First-principles data

formula, symmetry, system, functional, result
Y2Co3RuGe4, "P-4m2, No. 115", -, GGA-PBEsol, lowest optical phonon at the zone centre (negative if imaginary) 86.59 cm⁻¹
Mn2AgAl3, P4/mmm, -1.5% uniaxial strain along [001], GGA-PBEsol, lattice constant a 2.790 Å; lattice constant c 10.53 Å; density 6.050 g/cm³; mean distance to the nearest neighbour 2.582 Å; shortest distance from Mn to its first shell of neighbours 2.536 Å; longest distance from Mn to its first shell of neighbours 2.790 Å